{"formula": "Ti4O3N", "sg": "Pm-3m", "xc": "DFT (r2SCAN)", "transparency bandwidth above the lowest plasmon energy [eV]": 0.72, "bandwidth of hyperbolic dispersion [eV]": 0.00, "CIELAB chroma C*ab": 4, "L* value": 93, "CIELAB a*": -2, "b*": 3}
{"formula": "NaW₃O₈", "sg": "#51", "xc": "DFT (r2SCAN)", "transparency bandwidth above the lowest plasmon energy [eV]": 1.20, "bandwidth of hyperbolic dispersion [eV]": 0.00, "CIELAB chroma C*ab": 36, "L* value": 80, "CIELAB a*": -7, "b*": 35}
{"formula": "SrY5P2S4", "sg": "P63/mmc", "xc": "DFT (r2SCAN)", "transparency bandwidth above the lowest plasmon energy [eV]": 0.44, "bandwidth of hyperbolic dispersion [eV]": 0.00, "CIELAB chroma C*ab": 30, "L* value": 34, "CIELAB a*": 17, "b*": -25}
{"formula": "W₆MoRe₂O₂₄F₃", "sg": "#12", "xc": "DFT (r2SCAN)", "transparency bandwidth above the lowest plasmon energy [eV]": 0.79, "bandwidth of hyperbolic dispersion [eV]": 0.22, "CIELAB chroma C*ab": 30, "L* value": 42, "CIELAB a*": 30, "b*": -2}
{"formula": "MgPd2Sn", "sg": "Fm-3m", "xc": "DFT (r2SCAN)", "transparency bandwidth above the lowest plasmon energy [eV]": 0.00, "bandwidth of hyperbolic dispersion [eV]": 0.00, "CIELAB chroma C*ab": 43, "L* value": 65, "CIELAB a*": 43, "b*": 5}
{"formula": "Ga₆ON₅", "sg": "#156", "xc": "DFT (r2SCAN)", "transparency bandwidth above the lowest plasmon energy [eV]": 0.00, "bandwidth of hyperbolic dispersion [eV]": 0.10, "CIELAB chroma C*ab": 16, "L* value": 47, "CIELAB a*": 8, "b*": 14}
{"formula": "Ca₃LaY₂Se₂S₃I₂", "sg": "#160", "xc": "r2SCAN+rVV10", "transparency bandwidth above the lowest plasmon energy [eV]": 0.02, "bandwidth of hyperbolic dispersion [eV]": 0.47, "CIELAB chroma C*ab": 11, "L* value": 31, "CIELAB a*": 10, "b*": -5}
{"formula": "CaY₃CO₃", "sg": "#221", "xc": "DFT (r2SCAN)", "transparency bandwidth above the lowest plasmon energy [eV]": 0.00, "bandwidth of hyperbolic dispersion [eV]": 0.00, "CIELAB chroma C*ab": 5, "L* value": 51, "CIELAB a*": -5, "b*": 2}